AuCuTl2Cl6 (I4/mmm) by r2SCAN+rVV10 → V_zz at the Tl nucleus 1.77 ×10²¹ V/m², EFG asymmetry parameter η at the Tl site 0.00, V_zz at the Cu nucleus -4.10 ×10²¹ V/m², EFG asymmetry parameter η at the Cu site 0.00, magnitude of the Cu quadrupole coupling constant 21.8 MHz, maximum copper nuclear quadrupole resonance (NQR) frequency 10.9 MHz
RbAcMo2O7 (P4/mmm) by r2SCAN+U → electron band mass 2.50 m_0
LuMg2Cr3S8 (R-3m) by r2SCAN meta-GGA → electron band mass 1.20 m_0
MnCaF4 (P4/nbm) by r2SCAN+U → magnetization M 0.00 μB/atom
Ta3Ca2Li2O10 (I4/mmm) by r2SCAN meta-GGA → compression modulus 129 GPa
SnK4Se4 (Pnma) by r2SCAN+rVV10 → number of electrons in occupied 3p states per K atom 6.0, potassium 3p band centre (filled states only, valence band top at zero) -13.21 eV, number of electrons in occupied 5s states per Sn atom 1.2, tin 5s band centre (filled states only, valence band top at zero) -7.38 eV, number of electrons in occupied 5p states per Sn atom 2.2, number of electrons in occupied 4p states per Se atom 5.0
ThCe2Cs3S6 (C2/m) by r2SCAN+rVV10 → N(E_F) with SOC 0.53 per eV per atom
Sc6PdGe2 (P-62m) by r2SCAN meta-GGA → real part of the dielectric function at 633 nm 2.8, ε″(633 nm) 11
V3Cd4KO12 (Cc) by r2SCAN meta-GGA → elastic tensor component C44 18.3 GPa, elastic tensor component C55 37.5 GPa, elastic tensor component C66 8.8 GPa, elastic tensor component C15 6.7 GPa, elastic tensor component C25 5.9 GPa, elastic tensor component C35 -6.9 GPa
Pd4AgS (C2/c) by r2SCAN meta-GGA → average Bader volume of Pd 16.5 Å^3, average Bader volume of Ag 16.6 Å^3, average Bader volume of S 13.4 Å^3
Ta2MoCo (P4/mmm) by r2SCAN meta-GGA → N(E_F) with SOC 0.54 per eV per atom
CdHgGeSe4 (I-4) by r2SCAN+rVV10 → B/G 2.12, longitudinal wave velocity 3.15 km/s, shear sound velocity 1.69 km/s, Debye sound velocity v_D 1.89 km/s, Debye temperature 189 K, minimum lattice thermal conductivity 0.41 W/mK
Au2Ag7 (P-62m) by r2SCAN meta-GGA → formation enthalpy -0.02 eV per atom
Ca2Zn7 (R-3m) by r2SCAN meta-GGA → plasma energy 4.72 eV, root-mean-square Fermi velocity 7.14 ×10⁵ m/s, ρλ 16.6 ×10⁻¹⁶ Ω m², minimum plasma frequency 3.69 eV, largest principal value of ω_p 5.16 eV, ρ × λ (best axis) 14.2 ×10⁻¹⁶ Ω m²
RhMgB (P6222) by r2SCAN meta-GGA → mean interband ε″ (800–2500 nm) 24
La2MgPt4Zn3 (P-4m2) by r2SCAN meta-GGA → (ρλ)_max (worst transport axis) 16.9 ×10⁻¹⁶ Ω m²
La5SrSe6 (C2/m) by r2SCAN+rVV10 → compression modulus 71 GPa
Au5Ni2La4 (P2/m) by r2SCAN meta-GGA → (ρλ)_max (worst transport axis) 22.1 ×10⁻¹⁶ Ω m²
NiRhPt6 (P4/mmm) by r2SCAN meta-GGA → Ni 3d projected DOS at the Fermi level (states/eV per Ni atom) 1.47, Rh 4d projected DOS at the Fermi level (states/eV per Rh atom) 1.15, Pt 5d projected DOS at the Fermi level (states/eV per Pt atom) 0.93
VLiNa2O4 (Pmn21) by r2SCAN meta-GGA → non-SOC r2SCAN band gap 4.39 eV
Co6LuGe6 (P6/mmm) by r2SCAN meta-GGA → CIE L* 73, a* value 0.00, b* -2, CIELAB chroma C* 2
ScHfFeNi (P4mm) by r2SCAN meta-GGA → formation enthalpy -0.26 eV per atom
scandium(III) telluride (R-3c) by r2SCAN+rVV10 → NN Sc–Te separation 2.90 Å
C15H19NO4S (P21) by r2SCAN+rVV10 → average volume per atom 9.0 A^3/atom